Computed values

crystal, symmetry, theory, modulus of elasticity in shear [GPa], Young's modulus E [GPa]
YbMgS2, P4/mmm, r²SCAN, 49, 120